Calculated properties

| Compound | Space group | Theory | Atomic volume [A^3/atom] |
|---|---|---|---|
| HfTaC2 (hafnium tantalum carbide) | P4/mmm | DFT-PBE | 12 |
| Ta-W-V-Ru compound TaWVRu | F-43m | AM05 | 15 |